Computed values

r2SCAN+rVV10 predicts that P3121 Te(10-10) on P-62m SrAs(10-10) has a work of separation W_sep of 0.944 J m⁻², a shortest film–substrate distance of 2.61 Å and an interface dipole potential step ΔV of 1.59 eV.